At the r²SCAN level, La$_{2}$NSeF in I$\bar{4}$m2, no. 119 shows a net moment of 0.00 μB/atom. According to r²SCAN, ZnTbSbO in P4/nmm, no. 129 (remark: 4f moments left out) has a net moment of 0.00 μB/atom. At the PBE level, Ni$_{2}$SrSi$_{2}$ in I4/mmm, no. 139 shows a net moment of 0.00 μB/atom. At the r²SCAN level, Be$_{2}$Cu$_{2}$PdCa in Cmmm, no. 65 shows a net moment of 0.00 μB/atom. According to optB86b-vdW, 3R-indium zinc sulfide has a net moment of 0.00 μB/atom. According to r2SCAN+rVV10, Ni$_{2}$SbTe$_{2}$ in R$\bar{3}$m, no. 166 has a net moment of 0.00 μB/atom. At the r2SCAN+rVV10 level, AlI$_{2}$Br in Cmc2$_{1}$, no. 36 shows a net moment of 0.00 μB/atom. At the r2SCAN+rVV10 level, wurtz-stannite CdLi$_{2}$GeO$_{4}$ shows a net moment of 0.00 μB/atom. At the r²SCAN level, NaSmGeS4 in P21 (remark: 4f moments left out) shows a net moment of 0.00 μB/atom. At the r²SCAN level, AuSc$_{2}$Si$_{2}$ in I4/mmm, no. 139 shows a net moment of 0.00 μB/atom. At the r²SCAN level, Tc2Be in I4/mmm shows a net moment of 0.00 μB/atom. At the r²SCAN level, SmRh3B2 in P6/mmm, #191 (remark: 4f moments left out) shows a net moment of 0.00 μB/atom. According to r²SCAN, RuAsP in P2/m has a net moment of 0.00 μB/atom. According to r²SCAN, MoAlNaO$_{4}$F$_{2}$ in P2$_{1}$/c, no. 14 has a net moment of 0.00 μB/atom. According to r2SCAN+D4, lithium phosphinate (LiH$_{2}$PO$_{2}$) in C2/m, no. 12 has a net moment of 0.00 μB/atom. At the r²SCAN level, Cd$_{4}$Cs$_{3}$As$_{4}$ in I4/mmm, no. 139 shows a net moment of 0.00 μB/atom. According to HSE06, InScRb$_{2}$O$_{4}$ in P2/m, no. 10 has a net moment of 0.00 μB/atom. At the r²SCAN level, Sc$_{3}$LiO$_{4}$ in Pm$\bar{3}$m, no. 221 shows a net moment of 0.00 μB/atom. At the r²SCAN level, LiSi$_{8}$ in Imm2, no. 44 shows a net moment of 0.00 μB/atom. At the r²SCAN level, tricalcium tellurate (Ca$_{3}$TeO$_{6}$) in P2$_{1}$/c, no. 14 shows a net moment of 0.00 μB/atom. At the r²SCAN level, Zn$_{5}$La in P6/mmm, no. 191 shows a net moment of 0.00 μB/atom. According to r²SCAN, ZnLa$_{2}$ in I4/mcm, no. 140 has a net moment of 0.00 μB/atom. According to r²SCAN, PdLi$_{2}$F$_{4}$ in C2/m, no. 12 has a net moment of 0.00 μB/atom. According to r²SCAN, SnPd$_{2}$Mg in Fm$\bar{3}$m, no. 225 has a net moment of 0.00 μB/atom. According to r2SCAN+rVV10, Cs3VSe4 in I-43m has a net moment of 0.00 μB/atom. At the r2SCAN+rVV10 level, AgSr$_{2}$PI$_{2}$ in P6$_{3}$/mmc, no. 194 shows a net moment of 0.00 μB/atom. According to r2SCAN+rVV10, ThZn4 in I4/mmm has a net moment of 0.00 μB/atom. According to r2SCAN+rVV10, CdAgTlSe$_{2}$ in I$\bar{4}$m2, no. 119 has a net moment of 0.00 μB/atom. At the PBEsol level, Pt3TlB2 in P6/mmm shows a net moment of 0.00 μB/atom. According to r²SCAN, L12 TiPd3 in Pm-3m has a net moment of 0.00 μB/atom. According to r²SCAN, RhPtBe2 in Fm-3m has a net moment of 0.00 μB/atom. According to r²SCAN, CoScC$_{2}$ in P4/nmm, no. 129 has a net moment of 0.00 μB/atom.